Crystal, Space group, Case, Functional, Remark, Result
alpha-aluminum(III) oxide, #167, "Ca_Al–C_Al complex, lowest formation energy configuration for each q", HSE, not checked against measurements, "formation energy relative to the unstrained crystal at -1.5% hydrostatic volume strain, defect charge 0 319 meV; formation energy relative to the unstrained crystal at +1.5% hydrostatic volume strain, defect charge 0 -326 meV; change in defect formation energy at -2% biaxial strain in the (001) plane for charge state 0 598 meV; change in defect formation energy at +2% biaxial strain in the (001) plane for charge state 0 -669 meV; formation energy at -1% strain under [100] uniaxial stress relative to the unstrained crystal, charge state 0, energetically most favourable orientation 69 meV; formation energy at +1% strain under [100] uniaxial stress relative to the unstrained crystal, charge state 0, energetically most favourable orientation -157 meV"
wurtzite gallium mononitride, -, "Si_Ga–Ca_Ga complex, lowest formation energy configuration for each q", HSE, not checked against measurements, "formation energy relative to the unstrained crystal at -1.5% hydrostatic volume strain, defect charge 0 98 meV; formation energy relative to the unstrained crystal at +1.5% hydrostatic volume strain, defect charge 0 -97 meV; change in defect formation energy at -2% biaxial strain in the (001) plane for charge state 0 285 meV; change in defect formation energy at +2% biaxial strain in the (001) plane for charge state 0 -322 meV; formation energy at -1% strain under [100] uniaxial stress relative to the unstrained crystal, charge state 0, energetically most favourable orientation 36 meV; formation energy at +1% strain under [100] uniaxial stress relative to the unstrained crystal, charge state 0, energetically most favourable orientation -81 meV"
4H-carborundum, -, "C_i–Si_C complex, lowest formation energy configuration for each q", HSE, not checked against measurements, "formation energy relative to the unstrained crystal at -1.5% hydrostatic volume strain, defect charge 0 512 meV; formation energy relative to the unstrained crystal at +1.5% hydrostatic volume strain, defect charge 0 -499 meV; change in defect formation energy at -2% biaxial strain in the (001) plane for charge state 0 1697 meV; change in defect formation energy at +2% biaxial strain in the (001) plane for charge state 0 -1624 meV; formation energy at -1% strain under [100] uniaxial stress relative to the unstrained crystal, charge state 0, energetically most favourable orientation 183 meV; formation energy at +1% strain under [100] uniaxial stress relative to the unstrained crystal, charge state 0, energetically most favourable orientation -405 meV"
ferroelectric orthorhombic hafnium(IV) oxide, -, "V_O–La_Hf complex, lowest formation energy configuration for each q", HSE, not checked against measurements, "formation energy change ΔE_form at the VBM for defect charge +1 and a -1.5% hydrostatic change in cell volume 173 meV; formation energy change ΔE_form at the VBM for defect charge +1 and a +1.5% hydrostatic change in cell volume -184 meV; change in defect formation energy at -2% biaxial strain in the (001) plane for charge state +1, with the Fermi level at the VBM 225 meV; change in defect formation energy at +2% biaxial strain in the (001) plane for charge state +1, with the Fermi level at the VBM -281 meV; formation energy change ΔE_form at the VBM for defect charge +1 (uniaxial stress ∥ [100], -1% strain) 74 meV; formation energy change ΔE_form at the VBM for defect charge +1 (uniaxial stress ∥ [100], +1% strain) -78 meV"
diamond cubic elemental silicon, #227, "Pt_Si–Ga_Si complex, lowest formation energy configuration for each q", HSE, the spin is unsure, "formation energy change ΔE_form at the VBM for defect charge -1 and a -1.5% hydrostatic change in cell volume 12 meV; formation energy change ΔE_form at the VBM for defect charge -1 and a +1.5% hydrostatic change in cell volume -14 meV; ΔEf at -2% biaxial strain in the (001) plane, lowest-energy defect orientation, q = -1, EF = E_VBM -301 meV; ΔEf at +2% biaxial strain in the (001) plane, lowest-energy defect orientation, q = -1, EF = E_VBM -360 meV; change in defect formation energy at -1% strain under uniaxial stress along [110] for charge state -1, most favorable orientation, Fermi level at the VBM -132 meV; change in defect formation energy at +1% strain under uniaxial stress along [110] for charge state -1, most favorable orientation, Fermi level at the VBM -176 meV"
beta-gallium sesquioxide, -, "Sn_Ga–Mg_Ga complex, lowest formation energy configuration for each q", HSE, not checked against measurements, "formation energy relative to the unstrained crystal at -1.5% hydrostatic volume strain, defect charge 0 149 meV; formation energy relative to the unstrained crystal at +1.5% hydrostatic volume strain, defect charge 0 -148 meV; change in defect formation energy at -2% biaxial strain in the (001) plane for charge state 0 272 meV; change in defect formation energy at +2% biaxial strain in the (001) plane for charge state 0 -291 meV; strain-induced shift in formation energy for charge state q = 0, uniaxial stress along [100], ε = -1% 33 meV; strain-induced shift in formation energy for charge state q = 0, uniaxial stress along [100], ε = +1% -32 meV"
bixbyite diindium trioxide, -, "Si_In–N_O complex, lowest formation energy configuration for each q", HSE, not checked against measurements, "formation energy change ΔE_form at the VBM for defect charge +4 and a -1.5% hydrostatic change in cell volume 160 meV; formation energy change ΔE_form at the VBM for defect charge +4 and a +1.5% hydrostatic change in cell volume -170 meV; ΔEf at -2% biaxial strain in the (001) plane, lowest-energy defect orientation, q = +4, EF = E_VBM 43 meV; ΔEf at +2% biaxial strain in the (001) plane, lowest-energy defect orientation, q = +4, EF = E_VBM -364 meV; change in defect formation energy at -1% strain under uniaxial stress along [110] for charge state +4, most favorable orientation, Fermi level at the VBM 3 meV; change in defect formation energy at +1% strain under uniaxial stress along [110] for charge state +4, most favorable orientation, Fermi level at the VBM -81 meV"
2H-aluminium nitride, -, "V_Al–S_N complex, lowest formation energy configuration for each q", HSE, not checked against measurements, "formation energy relative to the unstrained crystal at -1.5% hydrostatic volume strain, defect charge 0 208 meV; formation energy relative to the unstrained crystal at +1.5% hydrostatic volume strain, defect charge 0 -218 meV; change in defect formation energy at -2% biaxial strain in the (001) plane for charge state 0 233 meV; change in defect formation energy at +2% biaxial strain in the (001) plane for charge state 0 -384 meV; formation energy at -1% strain under [100] uniaxial stress relative to the unstrained crystal, charge state 0, energetically most favourable orientation 35 meV; formation energy at +1% strain under [100] uniaxial stress relative to the unstrained crystal, charge state 0, energetically most favourable orientation -86 meV"
ZnTe, F-43m, "Ge on Zn's site, in its lowest form at each charge", HSE, not checked against measurements, "formation energy change ΔE_form at the VBM for defect charge +2 and a -1.5% hydrostatic change in cell volume 67 meV; formation energy change ΔE_form at the VBM for defect charge +2 and a +1.5% hydrostatic change in cell volume -67 meV; change in defect formation energy at -2% biaxial strain in the (001) plane for charge state +2, with the Fermi level at the VBM 199 meV; change in defect formation energy at +2% biaxial strain in the (001) plane for charge state +2, with the Fermi level at the VBM 109 meV; formation energy change ΔE_form at the VBM for defect charge +2 (uniaxial stress ∥ [110], -1% strain) 116 meV; formation energy change ΔE_form at the VBM for defect charge +2 (uniaxial stress ∥ [110], +1% strain) 29 meV"
diamond-cubic Ge, Fd-3m, "B on Ge's site next to interstitial Li, in its lowest form at each charge", HSE, -, "formation energy relative to the unstrained crystal at -1.5% hydrostatic volume strain, defect charge 0 -106 meV; formation energy relative to the unstrained crystal at +1.5% hydrostatic volume strain, defect charge 0 101 meV; change in defect formation energy at -2% biaxial strain in the (001) plane, most favorable orientation, charge state 0 -184 meV; change in defect formation energy at +2% biaxial strain in the (001) plane, most favorable orientation, charge state 0 176 meV; formation energy at -1% strain under [110] uniaxial stress relative to the unstrained crystal, charge state 0, energetically most favourable orientation -49 meV; formation energy at +1% strain under [110] uniaxial stress relative to the unstrained crystal, charge state 0, energetically most favourable orientation 38 meV"
hafnium zirconate, #7, "H_i–Y_Zr complex, atomically ordered alloy, global-minimum geometry for each charge state q", HSE, not checked against measurements, "formation energy relative to the unstrained crystal at -1.5% hydrostatic volume strain, defect charge 0 155 meV; formation energy relative to the unstrained crystal at +1.5% hydrostatic volume strain, defect charge 0 -150 meV; change in defect formation energy at -2% biaxial strain in the (001) plane for charge state 0 264 meV; change in defect formation energy at +2% biaxial strain in the (001) plane for charge state 0 -232 meV; strain-induced shift in formation energy for charge state q = 0, uniaxial stress along [100], ε = -1% 39 meV; strain-induced shift in formation energy for charge state q = 0, uniaxial stress along [100], ε = +1% -34 meV"